Computed values

Compound & Symmetry & Case & Functional & Remark & Result \\
\hline
a-In–Ga–Zn–O with cation ratio In:Ga:Zn = 1:1:2 & - & Zn atom (bonded to 5 O at 2.03 to 2.09 Å), defect-free, quenched sample 2 & r2SCAN & such values missed their lab check; a learned potential made the glass & C_Q (e²qQ/h) of ⁶⁷Zn 18.0 MHz; quadrupolar asymmetry 0.29 \\
a-In–Ga–Zn–O with cation ratio In:Ga:Zn = 10:1:1 & - & In atom (bonded to 4 O; 3.52 Å from the defect) at an O vacancy (charge 0; the missing O was bonded to 3 In; nearest metals In at 1.8 Å, In at 1.8 Å, In at 3.0 Å, In at 3.2 Å and In at 3.5 Å) & LAK on r2SCAN geometries & such values missed their lab check, which had only other elements; a learned potential made the glass & indium-115 quadrupolar coupling C_Q 166 MHz \\
perovskite-structured KNbO3 & - & (001) film at +2% biaxial strain, space group Amm2 & LDA & not checked against measurements & elastic strain energy relative to the stress-free state 31.3 meV per formula unit; mean of the two in-plane principal stresses (tension taken as positive) 4.2 GPa \\
Sc(CH3)Cl2* dissociation into ScCl2* and CH3* on the Al/Sc-terminated Al3Sc(111) surface & - & - & harmonic transition-state theory on RPBE//rev-vdW-DF2 & - & log10 k_fwd (s⁻¹) at 200 °C 6.8; log10 k_fwd (s⁻¹) at 300 °C 7.9; log10 k_fwd (s⁻¹) at 400 °C 8.7; base-10 logarithm of the per-site reverse rate constant in s⁻¹ at 300 °C and unit coverages 9.0 \\
amorphous HfO2 with 6.7 OH/nm² & - & reaction O-H* + MoO2Br2 → O-MoOBr2(OH)*, 1.19 nm² cell, gas at 10 Pa & transition-state theory on rev-vdW-DF2//r2SCAN+rVV10 & this method missed its lab check on sticking probabilities; one patch of a glass that a learned potential made; the product can fall back, so it assumes a further step that takes 1 s & log10 of net reaction events per site per second at 150 °C, disregarding competing reactions -3.0; log10 of net reaction events per site per second at 250 °C, disregarding competing reactions -2.9; log10 of net reaction events per site per second at 350 °C, disregarding competing reactions -4.5; log10 of net reaction events per site per second at 450 °C, disregarding competing reactions -5.8 \\
C & Fd-3m & Hf on C's site, net spin 0 μB at charge 0 and 1 μB at charge -1 & r2SCAN + one-dimensional multiphonon theory with HSE06 coupling & the carrier changes its orbital on the way; one charge would lose its carrier to a band; from an extrapolated curve; such values missed their lab check badly, and real capture can be far faster & direct nonradiative multiphonon electron capture cross section at T = 300 K, initial charge state 0 1e-17 cm² \\
gas-phase reaction Hf(NMe2)3 → Hf(NMe2)2 + NMe2 & - & - & a collision-limit estimate on r2SCAN-D4//PBE0-D3(BJ) & not checked against measurements & upper-bound log10 k(p→∞) at 200 °C, with k in s⁻¹ -20.5; upper-bound log10 k(p→∞) at 300 °C, with k in s⁻¹ -13.6; upper-bound log10 k(p→∞) at 400 °C, with k in s⁻¹ -8.8 \\
Mg-decorated (001) Σ5 twist GB in BCC Mo & - & 1.01 solute atoms per nm² & r2SCAN & this method missed its lab check & minimum segregation energy over all sites, relative to the most stable bulk Mo site (negative if bound) -0.34 eV \\
single Ir adatom on β-Si3N4(10-10) with 4.5 NH2 and 4.5 NH per nm² & - & unreacted with the surface & rev-vdW-DF2 & the same calculation in r2SCAN+rVV10 missed its lab check; an atom lies within the surface; rests on an intact structure that is metastable against reacting with the surface & atomic binding energy to the surface, referenced to the atom in vacuum (positive if bound) 2.71 eV \\
Pca2₁ HfO2 with 6.25% Er on cation sites, compensated by vacancies on 1.56% of O sites & - & stress-free, one quasi-random Hf30Er2O63 cell & r2SCAN+rVV10 & - & direction-averaged clamped-strain static permittivity 20.9; static relative permittivity εr along the long axis a at constant strain 18.6; constant-strain static dielectric constant, b-axis component 22.2; polar-axis (c) static dielectric constant, strain-clamped 21.9 \\
Ta2Si (ditantalum silicide) & I4/mcm & Si self-interstitial (Si_i) & r2SCAN & this method missed its lab check on diffusion in compounds & migration barrier along c 1.05 eV; activation enthalpy for diffusion parallel to c, ΔHf + ΔHm, at stoichiometry and 300 °C 6.38 eV \\
Pca2_1 ZrO2:Ge with 3.12% Ge on the cation sublattice and 3.12% uncompensated O vacancies on the O sublattice & - & stress-free, one quasi-random Zr31GeO62 cell, uniform polarization reversal with oxygen crossing the cation planes, through Pbcm & PBEsol & not checked against measurements & ferroelectric switching barrier 124.4 meV per formula unit; ΔE between final and initial polarization states, E_final − E_initial, with dopants kept on their original sites 21.9 meV per formula unit; spontaneous polarization Ps (half the switched charge along c) 67.9 μC cm⁻² \\